Calculated properties

SrBi$_{2}$TiO$_{6}$ (R3, #146) was studied in hybrid DFT (HSE06) (remark: doubtful: the result may have an error that comes from the set-up or the analysis), where its optical absorption threshold at 10 per micron equals 4.155 eV, its reflectance at 589 nm equals 16.68 %, its refractive index at a wavelength of 589 nm equals 2.381, its refractive index at a wavelength of 193 nm equals 2.486 and its imaginary refractive index (193 nm) equals 1.485.